Calculated properties

formula; symmetry; theory; remark; result
YSc5Zn4; P4/mmm; r2SCAN; metallic, and in good metals electrons carry most of the heat; "Pugh's ratio B/G 1.59; P-wave velocity V_P 5.22 km s⁻¹; S-wave velocity V_S 3.05 km s⁻¹; average sound velocity 3.39 km s⁻¹; Θ_D 368 K; minimum phonon thermal conductivity 0.84 W m-1 K-1"
MnCoTl2Cl6; P-1, no. 2; r2SCAN+U; -; "nearest-neighbour Co–Cl distance 2.45 angstrom; nearest-neighbour Mn–Cl distance 2.52 angstrom; nearest-neighbour Tl–Cl distance 3.28 angstrom"
C3H5AgOS2; P21/c, no. 14; r2SCAN+rVV10 shifted to the HSE06 gap; -; "RI (long-wavelength limit) 2.06; optical dielectric constant 4.24; optical constant n at 589 nm 2.19; Δn (long-wavelength limit) 0.389; Δn at 589 nm 0.544; Abbe number 8.1"
IrNi3Te8; C2/m, no. 12; r2SCAN+rVV10; -; "Ni 3d projected DOS at the Fermi level (states/eV per Ni atom) 0.44; Ir 5d projected DOS at the Fermi level (states/eV per Ir atom) 0.23; Te 5s projected DOS at the Fermi level (states/eV per Te atom) 0.022; Te 5p projected DOS at the Fermi level (states/eV per Te atom) 0.37"